At the r2SCAN+rVV10 level, monoclinic BaSr<sub>5</sub>S<sub>6</sub> [C2/m] (T = 300 K) shows a lattice contribution to the thermal conductivity along a within one grain of size 100 nm of 3.7 W m-1 K-1, a lattice thermal conductivity along the b axis within a single 100 nm grain of 3.4 W m-1 K-1 and a κ<sub>L</sub> along c in a single 100 nm grain of 3.8 W m-1 K-1.
At the r2SCAN+rVV10 level, monoclinic Cs<sub>2</sub>RbPaSe<sub>4</sub> [P2/m] (T = 300 K) shows a force from third-order IFCs as % of that from second-order IFCs at classical thermal displacements of 23, a percentage share of four-phonon interactions in the scattering of heat-conducting phonons of 21 and a percent of lattice heat conduction due to interband phonon tunneling of 15.
At the r2SCAN meta-GGA level, Na2ZnO2 [P21/c] shows a Na-projected ⟨ω<sub>ph</sub>⟩ of 202 1/cm, a Zn-projected ⟨ω<sub>ph</sub>⟩ of 188 1/cm and an O-projected ⟨ω<sub>ph</sub>⟩ of 363 1/cm.
According to r2SCAN meta-GGA, O 1s core-level photoemission in orthorhombic WO<sub>3</sub> [Pbcm] (reference: IrO2, in space group 136) has a core-electron binding energy (CEBE) measured from the VB top of 528.38 eV, a core-level ΔE<sub>b</sub> of -1.62 eV, an initial-state core-level shift of -2.79 eV and a screening contribution to the core-level shift of 1.17 eV.